First-principles data

r2SCAN ΔSCF on r2SCAN+rVV10 geometries predicts that a Ta atom (in C6H20N4Ta; bonded to 4 N, and to O of the surface) of the adsorbed product of the step O-Ta(NMe2)4* + NH3 → O-Ta(NH2)(NMe2)3* + HNMe2 (earlier: Ta(NMe2)5 binds at O-H and loses NMe2 as HNMe2) on SiO2(101) (α-cristobalite, single SiOH: 4.9 nm⁻²) (surface coverage 0.61 nm⁻²) (remark: not checked against measurements; the product may have lower forms; less sure for a transition metal in a compound) has a core-level Ta 4f7/2 binding-energy shift (relative to Ta bonded to 5 N in gaseous Ta(NMe2)5) of 1.30 eV, an initial-state part of the Ta 4f7/2 shift (relative to Ta bonded to 5 N in gaseous Ta(NMe2)5) of 1.63 eV and a final-state (screening) part of the Ta 4f7/2 shift (relative to Ta bonded to 5 N in gaseous Ta(NMe2)5) of -0.33 eV.
PBEsol ΔSCF on r2SCAN geometries predicts that a complex of Si at the Hf position and Y at the Hf position in monoclinic hafnia (charge -1, atom: Y with 7 O at 2.13 to 2.38 Å, part of the defect) (remark: such values missed their lab check, which had only other elements) has a core-level Y 3d binding-energy shift (relative to Y on Hf's site at charge -1) of 0.41 eV.